DFT results

monoclinic (P21/c) HfO2 with La on 12.5% of the cation sites and compensating vacancies on 3.12% of the O sites, with the dopants clustered on neighbouring sites, Hf₂₈La₄O₆₂ cell at its equilibrium lattice parameters
functional: r²SCAN+rVV10
remark: not checked against measurements
calculated band gap (counting any defect levels): 4.26 eV

polar orthorhombic (Pca21) Hf0.5Zr0.5O2 with Pb on 9.38% of the cation sites and compensating vacancies on 4.69% of the O sites, stress-free, one quasi-random Zr15Hf14Pb3O61 cell
functional: HSE06 hybrid DFT
remark: not checked against measurements
calculated band gap (counting any defect levels): 4.07 eV

B1-SrO/B1-BaO (001) superlattice, periodic 2/1 stack of cation planes, vanishing stress tensor, sp. gr. I4/mmm
functional: DD-PBE0 on r²SCAN+rVV10 geometries
remark: not checked against measurements
calculated band gap: 4.38 eV

rock salt GaN with Mg on 12.5% of the cation sites and Zr on 12.5% of the cation sites, stress-free, one quasi-random Ga36Mg6Zr6N48 cell
functional: HSE06 on r²SCAN+rVV10 geometries
remark: this method missed its lab check
calculated band gap (counting any defect levels): 2.78 eV

layered hexagonal (held flat) AlN with Ga on 50% of the cation sites, stress-free, one quasi-random Al24Ga24N48 cell
functional: r²SCAN+rVV10
remark: the same calculation in HSE06 missed its lab check
calculated band gap (counting any defect levels): 2.80 eV

monoclinic P21/c ZrO₂ with 18.8% cation-site Yb doping and 4.69% of O sites vacant for charge compensation, no applied stress, one SQS realization with cell contents Zr₂₆Yb₆O₆₁
functional: DFT (PBEsol)
remark: not checked against measurements; the monoclinic phase is strongly distorted; 4f levels left out
calculated band gap (counting any defect levels): 3.65 eV

180° domain wall parallel to (11-20) in GaP (wurtzite, P6_3mc), armchair domain wall between opposite polarities, +3% biaxial strain transverse to the polar axis
functional: r²SCAN+rVV10
remark: not checked against measurements; small changes of the gap are unreliable
calculated band gap (of a single domain, on the supercell's k-mesh): 1.17 eV
calculated band gap (with the walls, on the supercell's k-mesh): 1.11 eV
upward shift of the valence band top from its single-domain position: 0.05 eV
change in conduction band minimum from the single-domain value: -0.02 eV

boron-doped bulk AlN in the graphite-like hexagonal phase (sheets held planar, 25% doping on a cation basis, dopants filling neighboring sheets one by one), Al₃₆B₁₂N₄₈ cell at its equilibrium lattice parameters
functional: HSE06 on r²SCAN+rVV10 geometries
remark: this method missed its lab check
calculated band gap (counting any defect levels): 4.25 eV

monoclinic P21/c HfO₂ with 3.12% cation-site Mg doping and 1.56% of O sites vacant for charge compensation, epitaxially strained to the (111) plane of the polar phase at -1% biaxial strain, in its own lowest-energy orientation, single Hf₃₁MgO₆₃ SQS
functional: r²SCAN+rVV10
remark: not checked against measurements; the monoclinic phase is strongly distorted
calculated band gap (counting any defect levels): 4.44 eV

sphalerite-type AlN with Mg and Hf occupying 16.7% and 16.7% of the cation sublattice, respectively, no applied stress, one SQS realization with cell contents Al₃₂Mg₈Hf₈N₄₈
functional: HSE06 on r²SCAN+rVV10 geometries
remark: this method missed its lab check
calculated band gap (counting any defect levels): 3.25 eV

HfO₂ in the polar orthorhombic Pca2_1 structure with La replacing 3.12% and Al replacing 3.12% of the cations, charge-balanced by vacancies on 1.56% of the O sites, zero stress, single Hf₃₀LaAlO₆₃ SQS, lowest-energy unconstrained switching path found, 32 f.u. reversed
functional: HSE06 on r²SCAN+rVV10 geometries
calculated band gap (at the transition state): 5.52 eV

La-doped polar orthorhombic Hf₀.₅Zr₀.₅O₂ (Pca2₁) with La on 6.25% of cation sites and charge-compensating vacancies on 1.56% of O sites, (111) film, +3% biaxial strain, one Hf₁₅Zr₁₅La₂O₆₃ SQS
functional: HSE06 on r²SCAN+rVV10 geometries
remark: not checked against measurements
calculated band gap (counting any defect levels): 5.07 eV